methylated amorphous SiO2 (a model of SiOCH), with 2.8 Si-CH3 and 1.4 OH per nm², reaction O-H* + Si2Cl6 → O-Si(SiCl3)Cl2* + HCl at a full inhibitor layer of (dimethylamino)trimethylsilane (bound by SiMe3(NMe2) + H* → SiC3H9* + C2H7N; 0.7 per nm²), 1.45 nm² cell | HSE06-D3(BJ)//r2SCAN+rVV10 (remark: not checked against measurements; one patch of a glass that a learned potential made; the slab may have a lower form) | energy of the transition state with respect to the separated reactants 0.79 eV | Ea from the adsorbed state 1.47 eV | transition-state energy difference between the inhibited and uninhibited surfaces (inhibited − uninhibited, each at its best site) 0.61 eV | ΔE_rxn (separated reactants → adsorbed products) -0.44 eV | ΔEr for non-interacting reactants going to non-interacting products -0.12 eV
Sc-doped, O-deficient Pca2_1 Hf0.5Zr0.5O2 with Sc on 6.25% of cation sites and O vacancies on 1.56% (charge-compensating) plus 1.56% (uncompensated) of the O sites, σ = 0, Hf15Zr15Sc2O62 SQS (one configuration), homogeneous P reversal through Pbcm, O anions traversing the metal planes | DFT (LDA) (remark: not checked against measurements) | polarisation switching barrier 142.3 meV per formula unit | energy of the polarization-reversed state with respect to the starting state, for a fixed dopant arrangement 7.3 meV per formula unit | ferroelectric polarization Ps along c, half of the total reversal 2P_s 65.9 μC/cm2
a-In–Ga–Zn–O with cation ratio In:Ga:Zn = 1:1:2, O atom (bonded to 1 Ga and 2 Zn; 3.94 Å from the defect) at an O vacancy holding one H (charge +1; as H on metal; the missing O was bonded to 2 In and 2 Zn; nearest metals Zn at 1.8 Å, In at 2.1 Å, In at 2.3 Å, Zn at 2.5 Å and In at 3.1 Å) | HSE06 on r2SCAN geometries (remark: such values missed their lab check; a learned potential made the glass; the sign means little, as η is near 1) | ¹⁷O C_Q 4.72 MHz
dissociation of aqueous [WOF3(OH)(H2O)] into H⁺ and [WO2F3(H2O)]⁻ | ωB97M-V/SMD//B3LYP-D4 with 12 explicit outer waters plus a DLPNO-CCSD(T) correction found without them (remark: the same calculation in ωB97M-V/SMD missed its lab check; the method's mean absolute error on like measurements is 1.9 log units) | pKa (25 °C) -2.6
non-crystalline SnO2, reaction Sn-O + HF → Sn-F + H-O of one molecule with one Sn-O bond, single typical site: bond length 2.25 Å, Sn under attack with 6 O neighbors, departing O with 3 Sn neighbors and angles to the bond of 106° and 118° | r2SCAN+rVV10 (remark: this method missed its lab check on reaction energies; a learned potential made the glass; other bonds change too; the search is unsure in glasses with a metal; the molecule splits at another bond first) | overall reaction energy from the free gas molecule and guest-free glass to the product (negative if downhill) 0.45 eV
substrate-free HfO2 film with a thickness of 5 cation layers, cut parallel to the (111) plane of the polar Pca21 crystal, polar c axis, NH2⁻ groups added to the positive face and H⁺ ions to the negative face, 1 of each per 45 Å² surface cell | one-shot HSE06 on r2SCAN+rVV10 orbitals and geometries (remark: this method missed its lab check; sensitive to the arrangement of H; the k-mesh can miss a band edge) | ionisation energy I from bulk Ev at the surface with positive bound charge 7.42 eV | ionization energy (IE) from the bulk VBM at the face with negative polarization charge 7.27 eV
zinc-blende indium antimonide, zinc dopant on an indium site (Zn_In) | hybrid DFT (HSE06) (remark: this method missed its lab check) | most positive thermodynamically stable charge state 0.00 e | lowest stable charge state -1 e
Ir(111) with one fcc-bound O atom per four top-layer Ir atoms (2×2 periodicity), F atom (bonded to Ir of the surface) of reacted CF (split into CO (with O from the slab, on Ir) and F (on Ir)), areal coverage of 0.98 per square nanometer | r2SCAN ΔSCF on r2SCAN+rVV10 geometries (remark: not checked against measurements; other products may be lower) | ΔBE(F 1s) vs. F bonded to H in HF(g) (adsorbate-free surface work function Φ added) -6.84 eV | F 1s XPS shift due to initial-state effects, relative to H-bound F in HF vapor, after adding the work function of the surface without adsorbate -0.94 eV | core-hole screening part of the F 1s CLS relative to F bonded to H in an isolated HF molecule, with the pre-adsorption surface work function added to the binding energy -5.90 eV
copper dialuminide (CuAl2) (space group I4/mcm, No. 140), magnesium diffusing by the vacancy mechanism, Al-site substitutional–vacancy pair, vacancy also on the Al site | optB86b-vdW on r2SCAN geometries (remark: not checked against measurements; an upper bound; activation energies built on it missed their lab check) | in-plane migration barrier, (110) plane 0.97 eV | upper bound on the 3D migration barrier 1.34 eV | highest transition-state energy among the impurity hops, referenced to the ground-state impurity–vacancy complex 0.76 eV
amorphous Si3N4 with 4.3 NH2 and 4.3 NH per nm², reaction [C4H8O]* + Mo(CO)6 → [C4H8O]Mo(CO)5* + CO at a full inhibitor layer of butanal (bound by butanal → C4H8O*; 0.9 per nm²), 1.16 nm² cell | optB88-vdW//r2SCAN+rVV10 (remark: not checked against measurements; its edge-sharing tetrahedra may be unusually reactive; one patch of a glass that a learned potential made; the slab has a lower form) | ΔE_rxn (separated reactants → adsorbed products) 1.11 eV
gas-phase electron-impact dissociative ionization e + B(NH2)3 → B(NH2)2⁺ + NH2 + 2e | B2GP-PLYP-D3(BJ)//ωB97X-D3(BJ) (remark: not checked against measurements) | 0 K thermochemical threshold energy 11.06 eV
wz-GaN with V_N at the 180° DW on (21-30), array of kinks spaced 2.5 cells apart on an IDB*, wall moves as the kinks move, defect of charge +3, wall area 87 Å²/defect | PBEsol on r2SCAN+rVV10 geometries (remark: not checked against measurements; one structure has almost no gap; uncorrected for its images' field, which can attract the wall) | defect binding energy at the domain wall, where positive values favor binding 0.431 eV | absolute energy difference between the two domains 0.000 eV
gas-phase reaction WCl2(NH2)4 → WCl2(NH2)3 + NH2 | a collision-limit estimate on ωB97M-V//PBE0-D3(BJ) (remark: not checked against measurements) | log10 of the upper limit to the high-pressure-limit rate constant (s⁻¹) at 200 °C -1.1 | log10 of the upper limit to the high-pressure-limit rate constant (s⁻¹) at 300 °C 2.3 | log10 of the upper limit to the high-pressure-limit rate constant (s⁻¹) at 400 °C 4.6
a free-standing (101) film of 6 cation layers cut from tetragonal (P42/nmc) HfO2, indexed on a 3.6 × 3.6 × 5.2 Å cell, 1×2 cell, bare, doped with 2 Al for Hf and 1 O vacancy per 89 Å² cell, dopants in the second cation layer | r2SCAN+rVV10 (remark: this method missed its lab check; the doped film is only metastable; the doped film is only metastable with the dopants in the middle) | dopant segregation energy referenced to the central layers of the film (negative values favour segregation) -0.567 eV per Al
gaseous BFI, name: fluoroiodoboron | B2GP-PLYP-D3(BJ)//ωB97X-D3(BJ) (remark: not checked against measurements) | vertical ionization potential 8.70 eV | electron affinity at the fixed neutral geometry 0.90 eV | AEA 1.88 eV | vertical electron detachment energy of the anion 3.05 eV
(110) TB in C54 TiSi2, with a the shortest axis and c the longest | DFT (r2SCAN) (remark: not checked against measurements; a lower structure may exist) | work of separation of the interface 3.19 J m-2
B at the Σ9 (114)[1-10] symmetric tilt grain boundary in bcc W, 1.17 solute atoms per nm² | DFT (PBEsol) (remark: the same calculation in r2SCAN missed its lab check) | ΔE_seg of the lowest-energy segregation site vs. the most stable bulk W site (negative = favourable) -4.15 eV
CH2C(ads) → CHC(ads) + H(ads) on Si-terminated PtSi(011) (axes b < a < c) | harmonic transition-state theory on r2SCAN+rVV10//rev-vdW-DF2 (remark: the same calculation in rev-vdW-DF2 missed its lab check on barriers; the surface itself rearranges) | base-10 logarithm of the forward reaction rate constant in s⁻¹ at 200 °C 6.5 | base-10 logarithm of the forward reaction rate constant in s⁻¹ at 300 °C 7.7 | base-10 logarithm of the forward reaction rate constant in s⁻¹ at 400 °C 8.5
a-In–Ga–Zn–O with cation ratio In:Ga:Zn = 1:3:2, Ga atom (bonded to 4 O at 1.80 to 1.88 Å) (the higher in coupling of 2 such), melt-quench model no. 5, without defects | LAK on r2SCAN geometries (remark: such values missed their lab check; a learned potential made the glass) | ⁷¹Ga quadrupolar coupling constant C_Q 17.3 MHz
4H-silicon carbide, phosphorus–hydrogen defect pair (P_Si–H_i), 4H polytype, charge +1, spin 1/2, on the hexagonal site of Si, about C3v symmetry, nucleus: C with 1 P at 1.77 Å and 3 Si at 1.92 to 1.93 Å, 1.77 Å from the atom with the most spin, mean of 3 alike | PBEsol on HSE06 geometries (remark: this charge is never the stable one) | A_iso(¹³C) 14.6 MHz | axial component b of the carbon-13 hyperfine tensor (A∥ = a + 2b) 4.66 MHz | N↑ − N↓ in the atom's Voronoi cell 0.049 electrons
individual Ca atom on free-standing graphene with a pore-6 defect (six atoms of one ring removed), its 6 edge atoms each decorated with a single H | r2SCAN+rVV10 (remark: this method missed its lab check) | maximum binding energy over all sites, relative to the free atom (positive = bound) 1.23 eV | transition-state energy relative to the isolated atom, for passage through the sheet 0.20 eV | E_f at the lowest-energy site (μ_Ca = bulk Ca) 1.00 eV | relative energy of the pass-through transition state (zero: Ca atom in its bulk) 2.44 eV | ΔE at the most stable site, relative to an adatom on the defect-free sheet -0.04 eV | energy at the top of the pass-through path measured from the adatom state on the pristine monolayer 1.39 eV
amorphous In-Zn mixed oxide with a molar In-to-Zn ratio of 1:3, O atom (bonded to 2 In and 2 Zn at 1.98 to 2.21 Å), melt-quench model no. 2, without defects | DFT (r2SCAN) (remark: such values missed their lab check; a learned potential made the glass) | ¹⁷O C_Q 1.43 MHz | electric field gradient asymmetry parameter 0.67
a-SiOCN containing 11 at.% H (Si40O40N18C10H14 cell), one H2O molecule, at one cell's limiting aperture, a ring window of 7 Si, 2 N and 5 O atoms, centered 1.33 Å from the closest atom of the undeformed glass, nearest contact H–O 1.40 Å | PBE0-D3(BJ) on r2SCAN+rVV10 geometries (remark: not checked against measurements; the glass is a bond-switching model; for the intact gas, which may also react with the glass) | bottleneck energy of the easiest permeation path through the glass, relative to the permeant in vacuum 0.73 eV | Ea for diffusion (highest transition state on the easiest route through the glass vs. the most stable site) 1.34 eV
bond scission of adsorbed CH2CCHCH that gives CH2CCHC* and H* on rhodium (111) | RPBE//rev-vdW-DF2 | barrier height from the adsorbed reactant to the transition state 0.56 eV